Simulation summary

GaIn3Sb4 (space group R3m) by DFT (PBEsol) -> density ρ 5.648 g/cc, average nearest-neighbour interatomic distance 2.756 angstrom, lattice parameter a 4.540 angstrom, length of lattice vector c 44.53 angstrom, average distance from the Sb site to its 4 nearest neighbors 2.782 angstrom
PbSiC2 (space group I-42d) by DFT (PBE) -> density ρ 7.683 g/cc, average nearest-neighbour interatomic distance 2.007 angstrom, lattice parameter a 4.873 angstrom, length of lattice vector c 9.442 angstrom, average distance from the Pb site to its 4 nearest neighbors 2.307 angstrom
Al2ScLaN4 (space group R-3m) by DFT (PBEsol) -> density ρ 5.475 g/cc, average nearest-neighbour interatomic distance 2.182 angstrom, lattice parameter a 3.153 angstrom, length of lattice vector c 31.05 angstrom, average distance from the La site to its 6 nearest neighbors 2.477 angstrom
BaPCl (space group I4mm) by DFT (PBEsol) -> density ρ 3.727 g/cc, average nearest-neighbour interatomic distance 2.546 angstrom, lattice parameter a 4.389 angstrom, length of lattice vector c 9.425 angstrom, average distance from the Ba site to its 5 nearest neighbors 3.216 angstrom
Pb2CdMgO4 (space group P4mm) by DFT (r2SCAN) -> density ρ 7.714 g/cc, average nearest-neighbour interatomic distance 2.180 angstrom, lattice parameter a 4.012 angstrom, length of lattice vector c 8.227 angstrom, average distance from the Pb site to its 4 nearest neighbors 2.336 angstrom
spinel cadmium aluminate (space group Fd-3m), under uniaxial strain of -0.8% in the [001] direction by DFT (PBEsol) -> density ρ 5.184 g/cc, average nearest-neighbour interatomic distance 1.961 angstrom, shortest center-to-vertex distance in the O coordination polyhedron 1.937 angstrom, d_max from O to its first coordination shell 2.110 angstrom, ⟨ε_⊥⟩ 0.321 %
VTiS4 (space group P-3m1) by PBE+D3(BJ) -> density ρ 3.705 g/cc, average nearest-neighbour interatomic distance 2.374 angstrom, lattice parameter a 3.261 angstrom, length of lattice vector c 11.05 angstrom, average distance from the V site to its 6 nearest neighbors 2.360 angstrom
NiRuGe (space group P6_3/mmc) by DFT (PBEsol) -> density ρ 10.09 g/cc, average nearest-neighbour interatomic distance 2.451 angstrom, lattice parameter a 4.179 angstrom, length of lattice vector c 5.057 angstrom, average distance from the Ru site to its 11 nearest neighbors 2.604 angstrom
Co4CdMgO8 (space group F-43m), biaxial ε_∥ = -1.5%, (110) plane by DFT (PBE) -> density ρ 5.875 g/cc, average nearest-neighbour interatomic distance 1.937 angstrom, shortest center-to-vertex distance in the Mg coordination polyhedron 1.992 angstrom, d_max from Mg to its first coordination shell 2.014 angstrom, ε_zz (z normal to the (110) plane) 1.495 %
PbNbO3 (space group I4/m) by DFT (PBEsol) -> density ρ 7.573 g/cc, average nearest-neighbour interatomic distance 1.984 angstrom, lattice parameter a 12.22 angstrom, length of lattice vector c 4.090 angstrom, average distance from the Nb site to its 4 nearest neighbors 1.976 angstrom
hexagonal Ni2In (space group P63/mmc) by DFT (PBEsol) -> density ρ 9.545 g/cc, average nearest-neighbour interatomic distance 2.497 angstrom, lattice parameter a 4.250 angstrom, length of lattice vector c 5.165 angstrom, average distance from the In site to its 11 nearest neighbors 2.651 angstrom [lab value: a = 4.18, c = 5.13 Å (B82)]
Al4SbAs3 (space group P-43m), -0.75% biaxial strain in the (001) plane by DFT (PBE) -> density ρ 3.783 g/cc, average nearest-neighbour interatomic distance 2.516 angstrom, shortest center-to-vertex distance in the Sb coordination polyhedron 2.623 angstrom, d_max from Sb to its first coordination shell 2.623 angstrom, ε_zz (z normal to the (001) plane) 0.701 %
zincblende zinc sulphide (space group F-43m) by DFT (PBEsol) -> density ρ 4.208 g/cc, average nearest-neighbour interatomic distance 2.320 angstrom, lattice parameter a 5.358 angstrom, average distance from the Zn site to its 4 nearest neighbors 2.320 angstrom [lab value: density = 4.09 g/cm³ (β, 300 K), a = 5.41 Å (cubic, 300 K)]
C3Si5 (space group P3m1) by DFT (r2SCAN) -> density ρ 3.003 g/cc, average nearest-neighbour interatomic distance 1.901 angstrom, lattice parameter a 3.188 angstrom, length of lattice vector c 11.08 angstrom, average distance from the C site to its 4 nearest neighbors 1.926 angstrom
A-type neodymium(III) oxide by DFT (PBEsol) -> density ρ 7.714 g/cc, average nearest-neighbour interatomic distance 2.339 angstrom, lattice parameter a 3.771 angstrom, length of lattice vector c 5.880 angstrom, average distance from the Nd site to its 7 nearest neighbors 2.429 angstrom [lab value: density = 7.24 g/cm³, a = 3.831, c = 5.991 Å (hexagonal La2O3 type, 299 K)]
La2Au2GeIn (space group P3m1) by DFT (PBE) -> density ρ 9.322 g/cc, average nearest-neighbour interatomic distance 2.895 angstrom, lattice parameter a 4.689 angstrom, length of lattice vector c 8.037 angstrom, average distance from the In site to its 3 nearest neighbors 2.751 angstrom
NbTaLiRbO6 (space group R3m) by DFT (PBEsol) -> density ρ 6.007 g/cc, average nearest-neighbour interatomic distance 2.011 angstrom, lattice parameter a 5.617 angstrom, length of lattice vector c 14.03 angstrom, average distance from the Rb site to its 12 nearest neighbors 2.830 angstrom
Pd (space group Fm-3m) by DFT (PBE) -> density ρ 11.52 g/cc, average nearest-neighbour interatomic distance 2.789 angstrom, lattice parameter a 3.944 angstrom, average distance from the Pd site to its 12 nearest neighbors 2.789 angstrom [lab value: density = 11.99 g/cm³ (fcc, 293 K), a = 3.891 Å (fcc)]
NbZr2Hf2O10 (space group R-3m) by DFT (PBEsol) -> density ρ 8.250 g/cc, average nearest-neighbour interatomic distance 2.171 angstrom, lattice parameter a 3.556 angstrom, length of lattice vector c 43.68 angstrom, average distance from the Nb site to its 8 nearest neighbors 2.157 angstrom
Sn2Mn3Zr3 (space group P-6m2) by DFT (PBE) -> density ρ 7.293 g/cc, average nearest-neighbour interatomic distance 2.984 angstrom, lattice parameter a 6.051 angstrom, length of lattice vector c 4.854 angstrom, average distance from the Zr site to its 12 nearest neighbors 3.007 angstrom
Zr2PbCaO6 (space group P4/mmm) by DFT (PBEsol) -> density ρ 6.262 g/cc, average nearest-neighbour interatomic distance 2.217 angstrom, lattice parameter a 4.114 angstrom, length of lattice vector c 8.238 angstrom, average distance from the Zr site to its 6 nearest neighbors 2.058 angstrom
Ga3PAs2 (space group P3m1) by DFT (PBEsol) -> density ρ 4.955 g/cc, average nearest-neighbour interatomic distance 2.400 angstrom, lattice parameter a 3.950 angstrom, length of lattice vector c 9.673 angstrom, average distance from the Ga site to its 4 nearest neighbors 2.419 angstrom
ScB3N4 (space group Amm2) by rVV10 -> density ρ 2.738 g/cc, average nearest-neighbour interatomic distance 1.551 angstrom, lattice parameter a 2.674 angstrom, b-axis lattice constant 11.78 angstrom, length of lattice vector c 10.28 angstrom, average distance from the Sc site to its 3 nearest neighbors 1.856 angstrom
NaRbGeF6 (space group P3m1) by DFT (PBE) -> density ρ 3.181 g/cc, average nearest-neighbour interatomic distance 2.001 angstrom, lattice parameter a 5.721 angstrom, length of lattice vector c 5.433 angstrom, average distance from the Na site to its 12 nearest neighbors 2.875 angstrom
Zn3K2N2Te (space group P6/mmm) by DFT (LDA) -> density ρ 3.712 g/cc, average nearest-neighbour interatomic distance 2.288 angstrom, lattice parameter a 6.173 angstrom, length of lattice vector c 5.827 angstrom, average distance from the K site to its 14 nearest neighbors 3.408 angstrom
Hg2PI (space group P3m1) by DFT (PBEsol) -> density ρ 8.520 g/cc, average nearest-neighbour interatomic distance 2.725 angstrom, lattice parameter a 4.079 angstrom, length of lattice vector c 7.561 angstrom, average distance from the P site to its 6 nearest neighbors 2.694 angstrom
MnSe2 (space group Pa-3) by DFT (LDA) -> density ρ 7.463 g/cc, average nearest-neighbour interatomic distance 2.375 angstrom, lattice parameter a 5.744 angstrom, average distance from the Se site to its 4 nearest neighbors 2.421 angstrom
In2V4BO (space group P-3m1) by DFT (PBEsol) -> density ρ 7.052 g/cc, average nearest-neighbour interatomic distance 2.249 angstrom, lattice parameter a 3.112 angstrom, length of lattice vector c 12.92 angstrom, average distance from the V site to its 3 nearest neighbors 2.036 angstrom
calcium manganite (space group Pm-3m) by DFT (LDA) (remark: not the ground state) -> density ρ 4.760 g/cc, average nearest-neighbour interatomic distance 1.993 angstrom, lattice parameter a 3.681 angstrom, shortest interatomic distance involving Mn 1.841 angstrom
InCu2Au2Sb (space group I4mm) by DFT (r2SCAN) -> density ρ 11.55 g/cc, average nearest-neighbour interatomic distance 2.697 angstrom, lattice parameter a 4.108 angstrom, length of lattice vector c 12.91 angstrom, average distance from the Sb site to its 9 nearest neighbors 2.877 angstrom
TaW2SnSe3S5 (space group P3m1) by PBE+D3(BJ) -> density ρ 7.446 g/cc, average nearest-neighbour interatomic distance 2.505 angstrom, lattice parameter a 3.315 angstrom, length of lattice vector c 24.95 angstrom, average distance from the W site to its 6 nearest neighbors 2.468 angstrom
TiWO5 (space group Pmn21) by DFT (PBE) -> density ρ 5.458 g/cc, average nearest-neighbour interatomic distance 1.817 angstrom, lattice parameter a 3.813 angstrom, b-axis lattice constant 3.919 angstrom, length of lattice vector c 12.69 angstrom, average distance from the Ti site to its 5 nearest neighbors 1.982 angstrom